Q: What does the study of a defect in HSE06 (with r2SCAN+rVV10's lattice and size correction) give for Rh on Sn's site in 4H-SnS2 [P63mc]?
A: The donor level below the CBM (HSE06) is 1.41 eV, the defect acceptor charge transition level (CTL) relative to EV from the HSE06 hybrid functional is 0.81 eV and the HSE06 energy separation between the deepest defect level and the nearest band edge is 0.81 eV.

Task: estimate the the study of a defect in HSE06 (with r2SCAN's lattice and size correction) result for the Se_Ge defect in alpha-cristobalite GeO2 [P41212].
Answer: donor level below the CBM (HSE06) 2.97 eV and HSE06 energy separation between the deepest defect level and the nearest band edge 2.56 eV

Q: What does the study of a defect in HSE06 (with r2SCAN+rVV10's lattice and size correction) give for the As_Se defect in Ag2CdSiSe3S [Cm]?
A: The donor level below the CBM (HSE06) is 1.21 eV, the defect acceptor charge transition level (CTL) relative to EV from the HSE06 hybrid functional is 0.89 eV and the HSE06 energy separation between the deepest defect level and the nearest band edge is 0.65 eV.

Q: What does the study of a defect in HSE06 (with r2SCAN's lattice and size correction) give for the Se_Sn defect in ordered ZnSn0.5Ge0.5N2 [Pmn21]?
A: The donor level below the CBM (HSE06) is 0.58 eV and the HSE06 energy separation between the deepest defect level and the nearest band edge is 0.78 eV.

Q: What does a hydrogen-like model (on r2SCAN+rVV10's band mass) give for the Sb_Cd defect in ordered Hg0.5Cd0.5Te0.5S0.5 [R3m] (remark: a hydrogen-like estimate)?
A: The donor level below the CBM (HSE06) is 0.01 eV and the HSE06 energy separation between the deepest defect level and the nearest band edge is 0.01 eV.

Q: What does the study of a defect in HSE06 (with r2SCAN's lattice and size correction) give for the Cl_i defect in scheelite-type YVO4?
A: The donor level below the CBM (HSE06) is 1.83 eV, the defect acceptor charge transition level (CTL) relative to EV from the HSE06 hybrid functional is 2.69 eV and the HSE06 energy separation between the deepest defect level and the nearest band edge is 1.83 eV.

Q: What does the study of a defect in HSE06 (with r2SCAN+rVV10's lattice and size correction) give for F on O's site in V2O5 [Pnma]?
A: The donor level below the CBM (HSE06) is 1.37 eV and the HSE06 energy separation between the deepest defect level and the nearest band edge is 1.37 eV.

Task: estimate the a hydrogen-like model (on r2SCAN's band mass) result for the Co_i defect in cubic SrTiO3 [Pm-3m] (remark: a hydrogen-like estimate).
Answer: donor level below the CBM (HSE06) 0.00 eV

Task: estimate the the study of a defect in HSE06 (with r2SCAN+rVV10's lattice and size correction) result for interstitial Zn in wurtzite InP [P63mc].
Answer: donor level below the CBM (HSE06) 0.36 eV and HSE06 energy separation between the deepest defect level and the nearest band edge 0.68 eV

Q: What does a hydrogen-like model (on r2SCAN's band mass) give for the Ge_Ga defect in luzonite Ga0.75Al0.25As [P-43m] (remark: a hydrogen-like estimate)?
A: The donor level below the CBM (HSE06) is 0.01 eV and the HSE06 energy separation between the deepest defect level and the nearest band edge is 0.01 eV.

Q: What does the study of a defect in HSE06 (with r2SCAN's lattice and size correction) give for the F_i defect in WO3 [P21/c]?
A: The donor level below the CBM (HSE06) is 1.23 eV, the defect acceptor charge transition level (CTL) relative to EV from the HSE06 hybrid functional is 1.85 eV and the HSE06 energy separation between the deepest defect level and the nearest band edge is 1.53 eV.

Q: What does the study of a defect in HSE06 (with r2SCAN+rVV10's lattice and size correction) give for the Rh_Zn defect in ZnBeTe2 [P-4m2]?
A: The donor level below the CBM (HSE06) is 2.29 eV, the defect acceptor charge transition level (CTL) relative to EV from the HSE06 hybrid functional is 1.16 eV and the HSE06 energy separation between the deepest defect level and the nearest band edge is 1.16 eV.